| compound | space group | case | functional | remark | result |
|---|---|---|---|---|---|
| amorphous In-Ga-Zn oxide (In:Ga:Zn = 4:1:1) | - | In atom (bonded to 6 O; 3.98 Å from the defect) at an O vacancy (charge +2; the missing O was bonded to 4 In; nearest metals In at 2.2 Å, In at 2.5 Å, In at 2.5 Å, In at 2.6 Å and In at 3.1 Å) | HSE06 on r²SCAN geometries | such values missed their lab check, which had only other elements; a learned potential made the glass | C_Q(¹¹⁵In) -305 MHz |
| short-circuited Mo(110)/Pca2_1-ZrO₂(001)/Mo(110) heterostructure | - | 8 cation planes thick, bcc Mo strained to fit the film, abrupt single-domain model, polarization counted from cubic fluorite, with 1/2 O removed for each outermost cation at its top interface, at the top electrode | TASK on r²SCAN+rVV10 geometries | the same calculation in r2SCAN+rVV10 missed its lab check; includes any change in the interface's bonding | electron barrier change ΔΦn upon polarization switching (away from the electrode minus toward it) 0.35 eV |
| aqueous [Y(C₄H₃O₆)(H₂O)₆] complex | - | capped square antiprismatic, singlet, ligand bound by 1 alcohol O and 2 carboxyl O, protonated at alcohol O; ligand, in any protonation state: L-tartrate | B3LYP-D4/C-PCM with no outer waters | - | largest harmonic wavenumber 3838 cm^-1 |
| β-Si3N4(0001) with 6.0 NH2 and 6.0 NH per nm² | - | gain peak (mostly the symmetric N-H stretch of weakly hydrogen-bonded NH2 bonded to Si) in the infrared difference spectrum (after less before, reacting groups only, field normal to the surface, 20 cm-1 line width) of the step N-H* + HfI4 → N-HfI3* + HI, 1.5 nm² cell | r²SCAN+rVV10 | not checked against measurements; the product may have lower forms | IR intensity gain per cell, expressed as a single line of equal peak height 27 km/mol |
| the aqueous cleavage of the Si-O bond of Si(CH3)2-O in the ring Si(CH3)2O(SiH2O) (a cluster model of a low-k organosilicate) by HF with H3O⁺ | - | 3 further explicit waters, etchant at 1 mol/L, its parts already together, associative path | ωB97M-V/C-PCM//B3LYP-D4 | this method missed its lab check; in ωB97M-V/SMD it lies below a neighboring minimum, so is no barrier from that side | ΔG‡(TS2, H transfer) measured from the separated reactants at 25 °C 39.6 kJ/mol |
| amorphous Ga-Zn oxide (Ga:Zn = 1:1) | - | O atom (neighbours Ga at 1.82 Å (which has 4 O), Ga at 1.90 Å (3 O), Zn at 1.96 Å (4 O); 3.5 Å from the defect) at an O vacancy (charge 0; the missing O was bonded to 3 Ga; nearest metals Ga at 1.5 Å, Ga at 1.9 Å, Ga at 2.1 Å, Zn at 3.2 Å and Zn at 3.6 Å) | LAK ΔSCF on r²SCAN geometries | not checked against measurements; a learned potential made the glass; includes a lasting rearrangement of the glass | oxygen 1s core-level binding energy minus its mean value in the film without defects -0.20 eV |
| AlSc | Pm3̄m | substrate-free layer, 1.86 nm thick, parallel to the (100) plane, 11 atomic layers thick, Al-terminated top and bottom, current in the [010] direction at 300 K | RPBE on rescaled r²SCAN geometries | not checked against measurements | ballistic Landauer conductance per unit width at μ − EF = -0.2 eV 10.3 G₀/nm; ballistic Landauer conductance per unit width at μ − EF = -0.1 eV 9.92 G₀/nm; ballistic Landauer conductance per unit width at μ − EF = +0.1 eV 8.51 G₀/nm; ballistic Landauer conductance per unit width at μ − EF = +0.2 eV 8.95 G₀/nm |
| bare, unpassivated (1̄11) surface of the monoclinic polymorph of HfO₂ | - | Cl atom (bonded to Ta; Cl-Ta 2.31 Å; one of 2 alike) of intact adsorbed TaCl5, coverage 0.76 × 10¹⁴ cm⁻² | HSE06 ΔSCF on r²SCAN+rVV10 geometries | its lab check passed, but had no case like this | Cl 2p3/2 core-level binding energy (CLBE, from the surface's pre-adsorption vacuum level, aligned to one measured peak) 204.26 eV |